Computed values

Within r2SCAN+rVV10, tetragonal ZnF$_{2}$(100) with an orthorhombic Ta$_{3}$N$_{5}$(001) overlayer is found to have a work of separation of 0.85 J/m², a shortest distance across of 1.90 Å and an interface dipole of -0.66 eV. Within r2SCAN+rVV10, sulvanite-type Cu$_{3}$TaTe$_{4}$(110) with a monoclinic As$_{2}$Se$_{3}$(010) overlayer is found to have a work of separation of 0.45 J/m², a shortest distance across of 2.36 Å and an interface dipole of -0.25 eV.